Q: What does mBEEF give for a platinum substitutional on germanium in Cu2ZnGeTe4 [I-42m] (substituted fraction x = 1/4) (remark: doubtful: it includes the strain energy of another functional's geometry)?
A: The substitution energy E_sub is 0.29 eV.

Task: estimate the hybrid DFT (HSE06) result for Na substituting for Si in Zr2Si [I4/mcm] (1 in 8).
Answer: substitution energy E_sub 5.38 eV

Task: estimate the GAM result for a hafnium substitutional on titanium (site 2 of 2) in Ti2MoAl5 [P4/mmm] (substituted fraction x = 1/8).
Answer: substitution energy E_sub 0.35 eV

Q: What does DFT (r2SCAN) give for a tin substitutional on aluminum in AuAl [P-6m2] (substituted fraction x = 1/12) (remark: doubtful)?
A: The substitution energy E_sub is 0.93 eV.